DFT results

According to DSH, SnSi4O9 in C2 has a calculated VBM–CBM gap of 5.80 eV. At the Stillinger-Weber (force field) level, Zn3Cd4Te7 in R3m, rhombohedral (remark: without LO-TO splitting) shows a highest phonon wavenumber at q = 0 (without LO–TO splitting) of 267 cm^-1. According to PET-OMAD-S (machine-learned potential), V2NbTa2N5 in P3m1, trigonal has a B0 of 311 GPa. At the HSE06 level, RbO2Cl in Cmcm, orthorhombic (-1% equibiaxial strain in (001)) shows a calculated VBM–CBM gap of 4.17 eV.